Simulation summary

Q: What does dielectric-dependent PBE0 give for amorphous Zr0.9Ti0.1O2 on a Ge7Sn substrate (remark: a learned potential made the glass; this method failed its lab check)?
A: The calculated dielectric film band gap (Eg) is 5.526 eV.

Task: estimate the r2SCAN+rVV10 result for AlN(11-20) [P63mc] deposited on Al(111) [Fm-3m] (remark: this method missed its lab check).
Answer: out-of-plane static permittivity of the film's bulk crystal 7.74 and clamped-ion bulk permittivity of the film material in the film thickness direction 4.19

Task: estimate the r2SCAN+rVV10 with HSE06 band edges result for the CaB2O4(001) [Pbcn]/RbErS2(10-14) [R-3m] heterojunction (remark: 4f levels left out).
Answer: valence band offset (CaB2O4 relative to RbErS2) -2.58 eV and conduction band offset (CaB2O4 relative to RbErS2) 1.48 eV

Q: What does r²SCAN give for the Pt–BAs(110) interface?
A: The interfacial energy σ is -0.07 J m⁻².

Task: estimate the r2SCAN+rVV10 with HSE06 band edges result for the BaSe(100) [Fm-3m]/Ba2ZrO4(001) [I4/mmm] heterojunction.
Answer: valence band offset (BaSe relative to Ba2ZrO4) 0.71 eV and conduction band offset (BaSe relative to Ba2ZrO4) -1.23 eV

Q: What does r2SCAN+rVV10 give for Pnma CaZrO3(100) on Im-3m Mo(110) (remark: this method missed its lab check)?
A: The out-of-plane ε∞ of the film is 4.32.

Task: estimate the r2SCAN+rVV10 with HSE06 band edges result for Ama2 Sr2SnS4(010) on Pca21 HfO2(110).
Answer: valence band offset (Sr2SnS4 relative to HfO2) 1.05 eV and conduction band offset (Sr2SnS4 relative to HfO2) -1.41 eV

Q: What does r2SCAN with HSE06 band edges give for the LaPd5–AlGaN2(0001) interface (remark: this method failed its lab check)?
A: The electron barrier height is 1.04 eV and the hole barrier height is 3.14 eV.